Calculated properties

bare amorphous Al2O3, ligand transfer O* + COCl2 → O-COCl* + Cl*, which hands Cl to a top Al atom (originally bonded to 3 O), 1.11 nm² cell by r2SCAN+rVV10 (remark: not checked against measurements; one patch of a glass that a learned potential made) => reactant adsorption energy before reaction (negative means binding) -1.56 eV, energy of reaction at the most stable site found, referenced to the separated reactants -2.97 eV
β-phase Si3N4(0001) at coverages of 6.0 NH2 nm⁻² and 6.0 NH nm⁻², reaction N-H* + Al(iBu)3 → N-Al(iBu)2* + isobutane (first ligand exchange), A_cell = 1.50 nm² by HSE06-D3(BJ)//r2SCAN+rVV10 with a ωB97M-V cluster correction (remark: not checked against measurements) => E_ads before reaction (negative = bound) -1.85 eV, overall reaction energy ΔE (isolated reactants → isolated products) -1.60 eV, net energy change for adsorption plus surface reaction, starting from separated reactants and excluding product desorption -1.97 eV, energy cost of releasing the product molecule from the surface into the gas phase 0.37 eV